adsorbate-free α-Al₂O₃(11̄02), ordered monolayer of the thiol C6H6S (R-SH → RS* + H*, R = phenyl, H* on a surface anion) by rev-vdW-DF2 (remark: this kind of calculation missed its lab check) => packing density with the lowest energy per molecule (out of 2.74 and 4.11) 2.74 molecules/nm²
zinc-blende AlP (space group F-43m), Re on Al's site by r2SCAN with HSE06 band edges => highest stable charge 2 e, lowest stable charge 0.00 e
amorphous InGaO_x (In/Ga = 3/1), In atom (bonded to 6 O; 3.63 Å from the defect) at interstitial H (charge -1; as H on metal; nearest metals In at 1.7 Å, In at 2.1 Å, In at 2.9 Å, Ga at 3.0 Å and In at 3.6 Å) by LAK on r2SCAN geometries (remark: such values missed their lab check, which had only other elements; a learned potential made the glass; usually not the lowest form at this charge; includes a lasting rearrangement of the glass) => quadrupole coupling C_Q of ¹¹⁵In 156 MHz
amorphous GaZnO_x (Ga/Zn = 1/1), O atom (bonded to 2 Ga and 1 Zn at 1.84 to 2.02 Å), quenched sample no. 5, free of defects by r²SCAN (remark: such values missed their lab check; a learned potential made the glass) => quadrupole coupling C_Q of ¹⁷O 5.41 MHz, field-gradient asymmetry η 0.35
β-Si₃N₄(0001) surface terminated with 6.0 NH₂ and 6.0 NH per nm², band of the bend of NH bonded to two Si (2 modes per cell) at the reacting site before the step N-H* + B2H6 → N-B2H5* + H2, 1.5 nm² surface cell by PBEsol (remark: not checked against measurements) => infrared intensity (per cell, field normal to the surface) 17 km/mol
hydroxylated monoclinic HfO2(-111), with 2.3 terminal OH and 2.3 bridging OH per nm², after adding 3.1 HF per nm², one impact of a neutral 25 eV Ar atom, perpendicular impact, aimed 0.31 Å laterally from a Hf atom lying 2.1 Å beneath the top and 1.68 Å from an O atom 1.6 Å beneath the top, 0 K slab by r2SCAN molecular dynamics (remark: one trajectory, not a mean) => greatest recoil energy of any of the slab's Hf atoms 9.67 eV, greatest recoil energy of any of the slab's H atoms 0.12 eV, greatest recoil energy of any of the slab's F atoms 0.08 eV
MgSiO₃ (amorphous), one triplet O2 molecule, at one cell's bottleneck, in a ring of 3 Mg, 2 Si and 5 O atoms, centred 1.54 Å from the nearest atom of the undisturbed glass, closest contact O to Mg 1.97 Å by r2SCAN+rVV10 (remark: a learned potential made the glass; bonds of the glass change; the search can miss sites where the gas takes an electron or reacts; the gas is partly an ion, which semilocal DFT favours; a lower path may be missing) => length of the hop over the barrier 3.3 Å, largest net move of an atom of the glass in the hop over the barrier 1.1 Å, barrier of that single hop from its shallower side (at coarser settings) 0.60 eV, barrier of that single hop from its deeper side (at coarser settings) 1.10 eV
fluorinated wz-ZnO(101̄0), 11.9 F nm⁻², ligand transfer F* + BFCl2 → Cl* + BF2Cl, which hands Cl to a top Zn atom (originally bonded to 4 F and 1 O), 1.34 nm² supercell by r2SCAN+rVV10 (remark: the surface is metastable, as it has a lower form) => Bader charge of the reacting Zn atom at the transition state 1.42 e, Bader charge of the reacting F atom at the transition state -0.86 e, Bader charge of the reacting B atom at the transition state 2.33 e, Bader charge of the reacting Cl atom at the transition state -0.60 e
reactant complex of the gas-phase oxidative addition Rh(C2H4)(acac) + H2S → RhH(C2H4)(acac)(SH), singlet; acac: acetylacetonate by r2SCAN-D4//ωB97X-D3(BJ) (remark: not checked against measurements) => enthalpy at 298 K relative to the separated reactants -141.1 kJ/mol
HfZrO4 (space group P-1), Co on Zr's site, an ordered alloy by HSE06 => distance from the Co atom to its nearest neighbour, O (charge +1) 1.73 Å, displacement of the Co atom from the lattice site (charge +1) 0.40 Å, distance from the Co atom to its nearest neighbour, O (charge 0) 1.94 Å, displacement of the Co atom from the lattice site (charge 0) 0.11 Å, distance from the Co atom to its nearest neighbour, O (charge -1) 1.90 Å, displacement of the Co atom from the lattice site (charge -1) 0.16 Å
N on O's site near the interface of SiO2 on the polar faces of GaN, 6.0 Å into the amorphous SiO2 from interface 2, the N face, (000-1), of GaN against SiO2, at a site bonded to 2 Si by HISS (remark: one site in one model; the same calculation in HSE06 missed its lab check) => effective correlation energy U (charge 0) 2.55 eV
elementary step SiH₃Cl* → SiH₃* + Cl* on tetragonal MoSi₂(112) (Si termination) with (CH₃)₃CN pre-adsorbed at 2.4 per nm², supercell area of 1.65 nm² by harmonic transition-state theory on optB88-vdW//rev-vdW-DF2 (remark: the same calculation in rev-vdW-DF2 missed its lab check on clean surfaces' barriers; the barrier may be too low, as DFT didn't follow the whole path) => log10 of the forward rate constant in s⁻¹ (200 °C) -1.0, log10 of the forward rate constant in s⁻¹ (300 °C) 1.4, log10 of the forward rate constant in s⁻¹ (400 °C) 3.1, log10 of the backward rate constant in s⁻¹ (300 °C, per site at unit coverages) -4.0, log10 of the reaction probability per collision from the gas (300 °C, if the layer doesn't block it) -10.0
W₂C (space group P3̄1m), vacancy-assisted palladium migration, W-site substitutional–vacancy pair, vacancy also on the W site by optB86b-vdW on r2SCAN geometries (remark: the same calculation in r2SCAN missed its lab check) => activation energy of diffusion at a fixed vacancy concentration 2.67 eV
Al₄Sb₃As (space group P4̄3m), C_As, atomically ordered alloy by r2SCAN+rVV10 with HSE06 band edges (remark: this method missed its lab check) => highest stable charge 0.00 e, lowest stable charge -1 e
bare Ru(0001), one impact of a neutral 50 eV Ar atom, incident along the normal, on a line that passes 1.49 Å from Ru at the top and 1.54 Å from Ru at the top, slab at 0 K, depths below the host's highest atom, negative above it by r2SCAN molecular dynamics (remark: one trajectory, not a mean) => kinetic energy of the slab (at 29 fs) 10.08 eV, kinetic energy of the slab (at 86 fs) 17.35 eV, kinetic energy of the slab (at 155.6 fs) 13.68 eV, kinetic energy of the slab (at 220.6 fs) 14.26 eV, kinetic energy of the slab (at 261.3 fs) 15.40 eV, kinetic energy of the slab (at 303.7 fs) 14.01 eV
a-InGaZnO₄, O atom (bonded to 3 In and 1 Zn; 3.39 Å from the defect) at an O vacancy with one H 2.7 Å away (charge -1; as H on metal; the missing O was bonded to 1 In and 2 Zn; the metals nearest to the vacant site are Zn at 1.2 Å, Zn at 1.8 Å, In at 2.3 Å, Ga at 2.9 Å and Ga at 2.9 Å) by HSE06 on r2SCAN geometries (remark: such values missed their lab check; a learned potential made the glass; metals trap two of the electrons, and in HSE06 such forms are almost never as stable as charge +1) => quadrupole coupling C_Q of ¹⁷O 2.37 MHz
AlN (amorphous), reaction Al-N + H2S → Al-SH + H-N of one molecule with one Al-N bond, one typical reaction site, bond length 1.97 Å, first shell of the attacked Al: 4 N, of the leaving N: 4 Al at 89°, 107° and 112° to the bond by r2SCAN+rVV10 (remark: a learned potential made the glass; the molecule falls apart with no barrier) => calculated gap of the cell at Γ (in the product) 1.86 eV
chlorinated rutile TiO2(110), with 2.6 terminal Cl and 2.6 bridging Cl per nm², F atom (bonded to Ti of the surface) of reacted F2 (split into 2 × F (on Ti)), coverage 0.87 × 10¹⁴ cm⁻² by PBEsol ΔSCF on r2SCAN+rVV10 geometries (remark: not checked against measurements; other products may be lower) => core-level F 1s binding-energy shift (relative to F bonded to F in gaseous F2) -6.53 eV
scission of a ring bond in cyclo[CCHCHCHCCHCHCH]*, yielding CHCHCCHCHCHCCH*, on Rh(100) by r2SCAN+rVV10//rev-vdW-DF2 (remark: not checked against measurements) => reaction energy (each species adsorbed separately) -1.43 eV
cleavage of Ti(CH₃)Cl₃* into Ti(CH₂)Cl₃* + H* on a C54-type TiSi₂(111) slab terminated by Si and pre-covered by 17.6 H per nm², supercell area of 1.36 nm² by RPBE//rev-vdW-DF2 (remark: the layer has a lower arrangement that the search missed; the surface itself rearranges; the layer rearranges into a higher form than its reference, and a lower one may exist; the search may have missed a lower arrangement of the layer; may include a further rebuilding of the surface; the clean surface was searched harder than the layer) => energy of the transition state less that on the clean surface, both relative to the gas 1.50 eV
ZrSiO4 (space group I41/amd), Pt on Zr's site by DD-RSH-CAM (remark: this charge state isn't settled) => distance from the Pt atom to its nearest neighbour, O (charge -1) 2.03 Å, displacement of the Pt atom from the lattice site (charge -1) 0.43 Å, distance from the Pt atom to its nearest neighbour, O (charge -2) 2.12 Å, displacement of the Pt atom from the lattice site (charge -2) 0.01 Å, distance from the Pt atom to its nearest neighbour, O (charge -3) 2.27 Å, displacement of the Pt atom from the lattice site (charge -3) 0.00 Å
the reactant complex of the gas-phase oxidative addition Ru(C6H6) + HBr → RuH(C6H6)Br, triplet by ωB97M-V//ωB97X-D3(BJ) (ωB97X-V for some structures) (remark: not checked against measurements) => enthalpy at 298 K relative to the separated reactants -52.9 kJ/mol
a single Zn adatom on bare GaAs(110) by PBEsol (remark: the same calculation in r2SCAN+rVV10 missed its lab check on barriers) => hopping diffusion barrier in the easiest direction 0.541 eV, hopping diffusion barrier in the second easiest direction 0.798 eV
magnesium and tungsten co-doped HfO₂, monoclinic P21/c polymorph, 6.25% and 6.25% of cation sites respectively, relaxed lattice parameters and positions (zero stress), one Hf₂₈Mg₂W₂O₆₄ SQS, no configurational averaging by LDA (remark: not checked against measurements) => calculated band gap (counting any defect levels) 2.42 eV
clean TiN(100), C atom (in C3H7O; bonded to 3 H and C; one of 2 alike) of the adsorbed product of the step Ti(OiPr)4 → Ti(OiPr)3* + OiPr*, coverage 0.86 × 10¹⁴ cm⁻² by PBEsol ΔSCF on r2SCAN+rVV10 geometries (remark: its lab check passed, but had no case like this; not fully relaxed in its magnetic state; the product may have lower forms; a charge-transfer final state, so the main line may lie higher) => core-level C 1s binding energy (from the Fermi level, calibrated to one measured line) 286.13 eV
amorphous InGaO_x (In/Ga = 1/5), Ga atom (neighbours O at 1.84, 1.85 and 1.97 Å; nearest metal In at 2.99 Å; 2.13 Å from the defect) with the most spin in its sphere at an O vacancy with one H 3.1 Å away (charge 0; as a hydroxyl; the missing O was bonded to 1 In and 2 Ga; the metals nearest to the vacant site are Ga at 1.5 Å, Ga at 1.5 Å, Ga at 3.0 Å, In at 3.0 Å and In at 3.4 Å) by r²SCAN (remark: not checked against measurements; a learned potential made the glass; this method's Ga and In couplings were 30 to 70% too small in two measured radicals; the isotropic part lacks core polarization; this form is never the stable one in HSE06) => isotropic ⁶⁹Ga hyperfine coupling 3752 MHz, principal ⁶⁹Ga hyperfine value (smallest in size) 3665 MHz, principal ⁶⁹Ga hyperfine value (middle in size) 3666 MHz, principal ⁶⁹Ga hyperfine value (largest in size) 3925 MHz
α-cristobalite SiO2(101) with 4.9 single silanols per nm², reaction O-MoCl4* + iPrOH → O-MoCl3(OiPr)* + HCl (co-reactant's ligand exchange; following O-H* + MoCl5 → O-MoCl4* + HCl; the grafted Mo is bonded to one O of the surface), 1.63 nm² cell by HSE06-D3(BJ)//r2SCAN+rVV10 with a ωB97M-V cluster correction (remark: r2SCAN+rVV10 missed its lab check on barriers; the path ends above the lowest product, and the step's own rise may be far lower) => overall barrier (largest rise from any state to a later one, desorption included) 1.19 eV
aqueous [Ce(C6H5O7)(H2O)6], capped square antiprismatic, doublet, ligand bound by 1 alcohol OH and 2 carboxyl O, protonated at coordinated alcohol O; ligand, in any protonation state: citrate by ωB97M-V/SMD//B3LYP-D4 with 12 explicit outer waters => total intrinsic atomic orbital charge on the outer waters 0.02 e
C-type dysprosia, Pt replacing Dy, substitutional on Wyckoff letter d (multiplicity 24), surrounded by 6 oxygen atoms averaging 2.28 Å away by DD-RSH-CAM (remark: spin-orbit coupling matters here, and is left out; less sure for a partly filled d or f shell; the host's gap may be too wide) => transition level above valence band (+2/+1) 1.68 eV, transition level below conduction band (+2/+1) 5.04 eV, transition level above valence band (-1/-3) 4.89 eV, transition level below conduction band (-1/-3) 1.84 eV
Ca-Hf co-doped wurtzite GaN with 8.33% Ca and 8.33% Hf on the cation sites, (0001) film, -2% biaxial strain, one Ga₄₀Ca₄Hf₄N₄₈ SQS, lowest-barrier unconstrained switching path found, 48 f.u. by r²SCAN (remark: not checked against measurements) => switching barrier 103.8 meV per formula unit
CaMgSi₂O₆ (amorphous), reaction Mg-O + NH3 → Mg-NH2 + H-O of one molecule with one Mg-O bond, d(Mg–O) = 1.97 Å, bond selected for a low-lying product, attacked Mg 4-fold coordinated by O, leaving O bonded to 1 Si and 2 Mg, angles 112°, 125° to the bond by r2SCAN on r2SCAN+rVV10 geometries (remark: the same calculation in r2SCAN+rVV10 missed its lab check on reaction energies; a learned potential made the glass; other bonds change too; the search is unsure in glasses with a metal; the attacked bond doesn't fully break) => reaction energy (from the free gas and the empty glass, negative if favourable) 0.47 eV
TaN (space group P-6m2), WC-type structure, in tension along [2-1-13], other stresses relaxed by r²SCAN (remark: past the first instability in r2SCAN) => transverse strain (along [01-10], at 15% tensile strain) -2.4 %, transverse strain (along [01-10], at 17.5% tensile strain) -2.8 %, transverse strain (along [01-10], at 20% tensile strain) -3.2 %, transverse strain (along [01-10], at 22.5% tensile strain) -3.7 %